First-principles data

1. tetragonal WPtCu in No. 129: r2SCAN+D3(BJ)+SOC density of states within about 0.2 eV of the Fermi level 0.414 states/eV per atom
2. orthorhombic Hf<sub>2</sub>TiAlC<sub>4</sub> in No. 47: vdW-DF2 density of states within about 0.2 eV of the Fermi level 0.362 states/eV per atom
3. rhombohedral Co<sub>2</sub>GaBiO<sub>6</sub> in No. 146: r2SCAN meta-GGA (remark: not the ground state) density of states within about 0.2 eV of the Fermi level 0.355 states/eV per atom, spin polarisation near the Fermi level 9.83 %, largest spin moment on one atom 2.663 μB
4. LaTiAu2Ga in I-4m2: HSE06 hybrid DFT density of states within about 0.2 eV of the Fermi level 0.556 states/eV per atom, shear modulus (Hill average) 27.46 GPa, Young's modulus (Hill average) 75.60 GPa, elastic constant C11 120.3 GPa, elastic constant C12 91.12 GPa, elastic constant C13 91.96 GPa
5. cubic TiNbV<sub>4</sub> in No. 216, on the lattice of TiNbCr4: r2SCAN meta-GGA density of states within about 0.2 eV of the Fermi level 1.598 states/eV per atom
6. tetragonal Ca<sub>4</sub>ZnAl in No. 123: SCAN+rVV10 density of states within about 0.2 eV of the Fermi level 0.743 states/eV per atom
7. tetragonal Nb<sub>3</sub>Ru<sub>4</sub>Al in No. 139: WC density of states within about 0.2 eV of the Fermi level 0.740 states/eV per atom
8. hexagonal VNiC in No. 189, on the lattice of TiNiC: LDA (VWN) density of states within about 0.2 eV of the Fermi level 0.975 states/eV per atom, largest spin moment on one atom 0.000 μB
9. Cu3AlS4 in I-42m, +0.75% uniaxial strain along [001]: DFT (PBEsol) density of states within about 0.2 eV of the Fermi level 0.662 states/eV per atom, energy relative to the unstrained cell 0.115 meV/atom, uniaxial stress, positive in tension 0.365 GPa
10. Pt2CuGa in P4/mmm: r2SCAN meta-GGA density of states within about 0.2 eV of the Fermi level 0.194 states/eV per atom, mean Fermi velocity 6.079 10⁵ m/s, Drude plasma energy (mean over directions) 4.212 eV, Drude plasma energy (in the basal plane) 3.770 eV, Drude plasma energy (along c) 4.979 eV, resistivity times mean free path, ρλ (mean over directions) 20.64 10⁻¹⁶ Ω m²
11. TiGaSi in Cmcm, -0.8% uniaxial strain along [010]: HSE06 hybrid DFT density of states within about 0.2 eV of the Fermi level 0.330 states/eV per atom, energy relative to the unstrained cell 0.458 meV/atom, uniaxial stress, positive in tension -1.529 GPa
12. tetragonal La<sub>2</sub>Ru<sub>4</sub>ZnSn<sub>3</sub> in No. 115: r2SCAN+SOC density of states within about 0.2 eV of the Fermi level 0.446 states/eV per atom
13. tetragonal Ti<sub>4</sub>NbCo in No. 123, +4.5% shear strain between [001] and [100]: r2SCAN meta-GGA density of states within about 0.2 eV of the Fermi level 1.038 states/eV per atom, spin polarisation near the Fermi level 2.37 %, largest spin moment on one atom 1.187 μB, energy relative to the unstrained cell 5.631 meV/atom, shear stress 2.495 GPa
14. tetragonal Fr<sub>2</sub>ZnF<sub>5</sub> in No. 123, -1% uniaxial strain along [110]: HSE06 hybrid DFT (remark: doubtful: the average over energy may be far from the value at the Fermi level itself, and can even change the other way) density of states within about 0.2 eV of the Fermi level 0.692 states/eV per atom
15. rhombohedral Si<sub>5</sub>CGe<sub>4</sub> in No. 160, -3% uniaxial strain along [0001]: OFR2 density of states within about 0.2 eV of the Fermi level 0.062 states/eV per atom
16. hexagonal Y<sub>3</sub>PtAl<sub>3</sub>Sn<sub>2</sub> in No. 189, on the lattice of Y3CoAl3Sn2: HSE12s density of states within about 0.2 eV of the Fermi level 0.400 states/eV per atom